Computed values

Task: estimate the PET-OMat-S (machine-learned potential) result for the Mn-Cd compound MnCd₆ (Cmcm, No. 63).
Answer: enthalpy of formation 0.08 eV/atom

Q: What does r2SCAN+D3(BJ) give for a free-standing 2D crystal of Janus SSeSn (P3m1, No. 156) (1 monolayer)?
A: The enthalpy of formation is -0.42 eV/atom.

Q: What does MS1 give for barium manganese phosphide (BaMnP) (P4/nmm, No. 129) (remark: doubtful: it includes the strain energy of another functional's geometry)?
A: The enthalpy of formation is -0.69 eV/atom.

Q: What does r2SCAN+D3(BJ) give for Mg3Y3IrPt2 (P-62m)?
A: The enthalpy of formation is -0.91 eV/atom.